{"formula": "NbCo₂Te₃", "sg": "P2₁/m", "case": "two-dimensional (2D) nanosheet, 1 layer", "xc": "LDA", "DOS within ~0.2 eV of E_F [states/eV per atom]": 0.865, "maximum site-projected spin moment [μB]": 1.255}
{"formula": "SrZn", "case": "(001)-cut slab, about 12 Å thick, with Cd for the outermost Zn", "xc": "optPBE-vdW", "DOS within ~0.2 eV of E_F [states/eV per atom]": 0.963}
{"formula": "ScZr₄N₅(110)", "sg": "I4/m", "case": "20.3 Å film", "xc": "LDA", "DOS within ~0.2 eV of E_F [states/eV per atom]": 0.287}
{"formula": "Pt₃Ni₇(110)", "sg": "Pmm2", "case": "4.2 Å film", "xc": "HISS", "remark": "doubtful: the cells may be in different spin or electronic states, so their differences needn't come from the stated change", "DOS within ~0.2 eV of E_F [states/eV per atom]": 0.260, "spin polarisation near the Fermi level [%]": -30.95, "maximum site-projected spin moment [μB]": 1.477}
{"formula": "TaW₂Mo", "sg": "F4̄3m", "xc": "PBEsol", "DOS within ~0.2 eV of E_F [states/eV per atom]": 0.413, "average Fermi velocity [10⁵ m/s]": 7.889, "Hill-averaged shear modulus G_H [GPa]": 127.8, "VRH Young's modulus [GPa]": 333.6, "C11 [GPa]": 489.8, "C12 [GPa]": 182.6}
{"formula": "PdAgSn₄", "sg": "P4/mmm", "xc": "rev-vdW-DF2", "DOS within ~0.2 eV of E_F [states/eV per atom]": 0.406}
{"formula": "Ca₃Sc₂HfAs₆(010)", "sg": "C2/m", "case": "5.9 Å film", "xc": "r2SCAN", "DOS within ~0.2 eV of E_F [states/eV per atom]": 0.541}
{"formula": "CrNbCN(112̄0)", "sg": "R3m", "case": "7.6 Å film", "xc": "r2SCAN", "DOS within ~0.2 eV of E_F [states/eV per atom]": 0.293, "spin polarisation near the Fermi level [%]": 34.10, "maximum site-projected spin moment [μB]": 2.900}
{"formula": "Y₆RuGa₂(101̄0)", "sg": "P6̄2m", "case": "13.4 Å film", "xc": "r2SCAN", "DOS within ~0.2 eV of E_F [states/eV per atom]": 1.000}
{"formula": "TiCu8", "sg": "I4/mmm", "xc": "HSE06", "DOS within ~0.2 eV of E_F [states/eV per atom]": 0.486}
{"formula": "PtCu₂Al", "sg": "F4̄3m", "xc": "SOGGA", "DOS within ~0.2 eV of E_F [states/eV per atom]": 0.323, "average Fermi velocity [10⁵ m/s]": 9.988}
{"formula": "Nb₂WMoC₄(112̄0)", "sg": "P3m1", "case": "7.4 Å film", "xc": "HISS", "DOS within ~0.2 eV of E_F [states/eV per atom]": 0.363}
{"formula": "Ba₃Sr₂In₄(101̄1)", "sg": "P3̄m1", "case": "9.2 Å film", "xc": "PBEsol", "DOS within ~0.2 eV of E_F [states/eV per atom]": 0.609}
{"formula": "Ca₅Au₂(001)", "sg": "C2/c", "case": "11.4 Å film", "xc": "r2SCAN+D3(BJ)-ATM", "DOS within ~0.2 eV of E_F [states/eV per atom]": 0.756}
{"formula": "CaAuBi2", "sg": "P4/nmm", "xc": "r2SCAN+SOC", "DOS within ~0.2 eV of E_F [states/eV per atom]": 0.487}
{"formula": "BaIr₂Sn₂", "case": "(010)-cut slab, about 12 Å thick (on the ordered crystal's own axes), with Pb for the outermost Sn", "xc": "r2SCAN", "DOS within ~0.2 eV of E_F [states/eV per atom]": 0.533}